DFT results

[one-shot HSE06 on r2SCAN+rVV10 orbitals and geometries] free-standing (112) slab of tetragonal (P42/nmc) Hf0.5Zr0.5O2 with 6 cation layers, Miller indices referred to a 3.6 × 3.6 × 5.2 Å cell, alternating Hf and Zr planes, clean surface (remark: not checked against measurements; the film left that phase as it relaxed, and what it became depends on the search; the k-mesh can miss a band edge): ionization energy averaged over both surfaces = 6.62 eV, electron affinity χ (two-surface average) = 1.38 eV, computed Eg (counting any surface states) = 5.24 eV
[one-shot HSE06 on r2SCAN+rVV10 orbitals and geometries] free-standing ZrO2 slab (parent phase: antipolar orthorhombic Pbca, orientation: (211), cation layers: 5), indexed to lattice parameters 10.1, 5.3 and 5.1 Å, clean slab with relaxed in-plane lattice vectors, areas of the bulk-truncated slab (remark: not checked against measurements; the k-mesh can miss a band edge): ionization energy averaged over both surfaces = 7.90 eV, electron affinity χ (two-surface average) = 2.69 eV, computed Eg (counting any surface states) = 5.21 eV
[r2SCAN+rVV10] a free-standing (111) film of 5 cation layers cut from monoclinic (P21/c) HfO2, with 3 H2O taken up on each face per 49 Å² cell (remark: not checked against measurements; sensitive to the arrangement of H; the k-mesh can miss a band edge): ionization energy averaged over both surfaces = 6.70 eV, electron affinity χ (two-surface average) = 1.97 eV, computed Eg (counting any surface states) = 4.72 eV
[one-shot HSE06 on r2SCAN+rVV10 orbitals and geometries] free-standing wz-ZnO(10-10) (bulk space group P6_3mc, thickness of 5 cation layers), uncovered surfaces (remark: not checked against measurements; the k-mesh can miss a band edge): ionization energy averaged over both surfaces = 7.00 eV, electron affinity χ (two-surface average) = 4.50 eV, computed Eg (counting any surface states) = 2.51 eV
[one-shot HSE06 on r2SCAN+rVV10 orbitals and geometries] unsupported 4-cation-layer slab model of the rutile (P42/mnm) TiO2 (110) surface, 2×1 slab model with a 38 Å² cross section, 4 H2O added to each of its two faces (remark: this method missed its lab check; some molecules are loosely bound and turn easily; sensitive to the arrangement of H; the k-mesh can miss a band edge): depth of the bulk valence band maximum below the average of the two surface vacuum levels = 7.12 eV
[r2SCAN+rVV10] free-standing wz-GaN(11-20) (bulk space group P6_3mc, thickness of 10 cation layers), 1 H2O adsorbed on each surface per 29 Å² cell (remark: not checked against measurements; sensitive to the arrangement of H; the k-mesh can miss a band edge): ionization energy averaged over both surfaces = 6.95 eV, electron affinity χ (two-surface average) = 4.65 eV, computed Eg (counting any surface states) = 2.30 eV
[r2SCAN+rVV10] isolated slab of 3 cation layers cleaved from bulk α-Ga2O3 (corundum, R-3c) along the (11-20) plane, bare slab, Miller indices for a 5.0 × 5.0 × 13.4 Å cell (remark: the same calculation in HSE06 missed its lab check; it may have no barrier to the lower form; only metastable; the k-mesh can miss a band edge): depth of the bulk valence band maximum below the average of the two surface vacuum levels = 8.67 eV
[r2SCAN+rVV10] cubic AlN (110) slab model (rock salt, Fm-3m, 7 cation layers, no substrate), uncovered surfaces (remark: the same calculation in HSE06 missed its lab check; the k-mesh can miss a band edge): depth of the bulk valence band maximum below the average of the two surface vacuum levels = 5.63 eV
[r2SCAN+rVV10] a free-standing (110) film of 10 cation layers cut from rock salt (Fm-3m) MgO, 2×2 cell, with 2 × (O added as a peroxide) on each face per 50 Å² cell (remark: not checked against measurements; the k-mesh can miss a band edge): ionization energy averaged over both surfaces = 5.69 eV, electron affinity χ (two-surface average) = 2.02 eV, computed Eg (counting any surface states) = 3.66 eV
[one-shot HSE06 on r2SCAN+rVV10 orbitals and geometries] a free-standing (101) film of 6 cation layers cut from tetragonal (P42/nmc) HfO2, indexed on a 3.6 × 3.6 × 5.2 Å cell, bare, doped with 1 Ta for Hf and 1 N for O per 45 Å² cell, dopants in the middle layers (remark: not checked against measurements; the doped film is only metastable; the k-mesh can miss a band edge): IP (surface with the higher vacuum level) = 7.87 eV, ionization energy of the surface with the lower vacuum level = 7.85 eV, EEA on the high-vacuum-level side of the film = 2.38 eV, depth of the conduction band minimum below the lower of the two surface vacuum levels = 2.35 eV, computed Eg (counting any surface states) = 5.49 eV
[r2SCAN+rVV10] a free-standing (100) film of 6 cation layers cut from polar orthorhombic (Pca21) ZrO2, polar axis c, 1×2 cell, bare, doped with 1 La for Zr and 1 interstitial H per 51 Å² cell, dopants in the outermost cation layer (remark: not checked against measurements; the doped film is only metastable; the k-mesh can miss a band edge): E_vac − E_VBM at the surface closest to the dopants = 6.68 eV, ionization energy at the surface far from the dopants = 7.58 eV, surface electron affinity on the side of the slab closer to the dopants = 2.67 eV, depth of the conduction band minimum below the vacuum level of the far face = 3.57 eV, computed Eg (counting any surface states) = 4.02 eV